Computed values

Within transition-state theory on rev-vdW-DF2//r2SCAN+rVV10, the reaction HfCp(NMe2)3 → C11H22HfN3* + H* (by C-H scission; HfCp(NMe2)3 = (cyclopentadienyl)tris(dimethylamido)hafnium) at a full inhibitor layer of benzenethiol (bound by PhSH → C6H5* + S* + ½ H2; 2.0 per nm²) on W(110) (clean surface) (1.48 nm² cell, gas at 10 Pa) (remark: not checked against measurements; a product has no bond to the surface, and might desorb; with estimated vibrations) is found to have a log10 of the reverse rate constant in s⁻¹ (250 °C) of 9.9.